CoAuBi3 in #11, +2% (001) biaxial strain, out-of-plane dimension fixed by PET-OMat-S (machine-learned potential) (remark: without LO-TO splitting) -> highest-frequency Γ mode without LO–TO splitting 192 1/cm
BaSiF6 in #166, +2% strain applied along the [0001] axis by DFT-LDA (remark: without LO-TO splitting) -> highest-frequency Γ mode without LO–TO splitting 725 1/cm
RbK5P2 in #156, (0001)-plane biaxial strain: -1.5% by HSE (remark: without LO-TO splitting) -> highest-frequency Γ mode without LO–TO splitting 174 1/cm
BaLaN in #129 by BLYP (remark: without LO-TO splitting) -> highest-frequency Γ mode without LO–TO splitting 371 1/cm
Au4Sn3 in #139 by r²SCAN (remark: without LO-TO splitting) -> highest-frequency Γ mode without LO–TO splitting 120 1/cm
Ag2Ga2SeSTe2 in #1 by SevenNet-0 (machine-learned potential) (remark: without LO-TO splitting) -> highest-frequency Γ mode without LO–TO splitting 277 1/cm
FeCo2Ga in Fm-3m by SOGGA (remark: without LO-TO splitting) -> highest-frequency Γ mode without LO–TO splitting 273 1/cm
Pd2CuSn4 in R-3m by r²SCAN (remark: without LO-TO splitting) -> highest-frequency Γ mode without LO–TO splitting 214 1/cm
GaAl4PSb4 in #160, +3% (0001) biaxial strain, out-of-plane dimension fixed by MACE-MPA-0 (machine-learned potential) (remark: without LO-TO splitting) -> highest-frequency Γ mode without LO–TO splitting 370 1/cm
MgHfRuAu in F-43m by HSE (remark: without LO-TO splitting) -> highest-frequency Γ mode without LO–TO splitting 277 1/cm
VIrCo in #194, (0001)-plane biaxial strain: -0.75% by MACE-MPA-0 (machine-learned potential) (remark: without LO-TO splitting) -> highest-frequency Γ mode without LO–TO splitting 234 1/cm
Ti2GeC in #160 by PET-OMat-S (machine-learned potential) (remark: without LO-TO splitting) -> highest-frequency Γ mode without LO–TO splitting 627 1/cm